{"compound": "ScHfAl2", "space_group": "P4/mmm", "method": "DFT-r2SCAN", "interband part of Im ε(ω) at a photon energy of 0.5 eV": 25, "interband part of Im ε(ω) at a photon energy of 0.75 eV": 22, "interband part of Im ε(ω) at a photon energy of 1 eV": 37, "interband part of Im ε(ω) at a photon energy of 1.25 eV": 27, "interband part of Im ε(ω) at a photon energy of 1.5 eV": 17, "interband part of Im ε(ω) at a photon energy of 2 eV": 19}